Computed values

## zincblende beryllium polonide
r²SCAN with spin-orbit coupling results
valley splitting of the valence edge in r2SCAN: 0.000 meV